First-principles data

RPBE gives the (210) orthorhombic FeReP surface (Pnma, no. 62) a barrier to splitting adsorbed H2O in RPBE of 0.74 eV, a barrier to splitting gaseous H2O in RPBE of 0.34 eV, an energy of H2O's fragments side by side in RPBE of -1.23 eV, a transition-state energy for splitting H2O in RPBE of 0.34 eV and an adsorption energy of whole H2O in RPBE of -0.39 eV.